Simulation summary

At the DFT-PBEsol level, SrLa3Zn2 (P4/mmm) shows a DOS within ~0.2 eV of E_F of 1.248 states/eV per atom, a shear modulus (VRH average) of 18.71 GPa, a Young's modulus (Voigt–Reuss–Hill average) of 46.89 GPa, an elastic stiffness c11 of 57.29 GPa, an elastic stiffness c12 of 23.90 GPa and an elastic stiffness c13 of 21.89 GPa.